{"formula": "rocksalt KBr", "case": "Schottky pair", "xc": "RPA+ on r2SCAN's orbitals", "ΔEf in the infinite-separation limit with full formal charges [eV]": 2.36}
{"formula": "La₃Ni₁₃B₂(0001) slab", "sg": "P6/mmm, hexagonal", "case": "terminated by 3 Ni over LaB₂", "xc": "r2SCAN meta-GGA", "WF [eV]": 4.88}
{"formula": "AgB₄O₆F(001) slab", "sg": "C2, monoclinic", "case": "terminated by F over B", "xc": "r2SCAN meta-GGA", "vertical relaxation of surface fluorine (negative towards the centre of the slab) [angstrom]": -0.06}
{"formula": "palmierite-type Sr₃V₂O₈(0001) slab", "case": "terminated by Sr over 3 O", "xc": "r2SCAN meta-GGA", "direction-averaged surface stress (tensile positive) [N/m]": 1.0}
{"formula": "YPd2Bi", "sg": "Fm-3m", "case": "(100) surface, ending in 2 Pd over YBi and, on the other side, ending in YBi over 2 Pd", "xc": "r2SCAN meta-GGA", "γ_avg [J m-2]": 1.04, "mean direction-averaged surface stress (tensile positive) [N/m]": 0.6}
{"formula": "Na8Ga2O7", "sg": "P21/c", "case": "interstitial O, in the growth that favours it most", "xc": "r2SCAN with HSE06 band edges", "formation energy with the Fermi level at midgap [eV]": 1.26}
{"formula": "Cs₃AlGe₂O₇(110) slab", "sg": "C2/c, monoclinic", "case": "terminated by half a layer of Cs₄O₂ over Ge, from the bulk band edges", "xc": "r2SCAN meta-GGA", "E_vac − E_CBM [eV]": -0.21}
{"formula": "Bi₄Ta₂O₁₁", "sg": "P1̄, triclinic", "case": "neutral V_{O}, Wyckoff 2i, x = 0.09, y = 0.61, z = 0.12, oxygen-rich growth", "xc": "r2SCAN meta-GGA", "E_f [eV]": 3.32}
{"formula": "antifluorite Rh₂As", "case": "neutral V_{Rh}, at the Rh-rich extreme", "xc": "r2SCAN meta-GGA", "formation energy without structural relaxation [eV]": 1.31, "Δμ_tot [μ_B]": 0.0}
{"formula": "cubic diamond (C)", "case": "Cu_{C}", "xc": "r2SCAN with HSE06 band edges", "charge-state transition level (2−/1−) referenced to the VBM [eV]": 4.15, "charge-state transition level (2−/1−) under the CBM [eV]": 1.15}
{"formula": "β-Ga₂O₃", "sg": "C2/m, monoclinic", "case": "(Ti_{Ga} + C_{O}) complex", "xc": "HSE06 hybrid DFT", "remark": "C_O–Ti_Ga(+6) has rearranged away from the named sites; C_O–Ti_Ga(+6) may not be converged; the host may rearrange around C_O–Ti_Ga(+5); C_O–Ti_Ga(+5) may not be converged; the host may rearrange around C_O–Ti_Ga(+6)", "charge-state transition level (5+/6+) referenced to the VBM [eV]": 0.87, "charge-state transition level (5+/6+) under the CBM [eV]": 3.31}
{"formula": "K₂Tl₂Se₂S", "sg": "C2/m, monoclinic", "xc": "r2SCAN+rVV10", "formation enthalpy [eV per atom]": -0.79}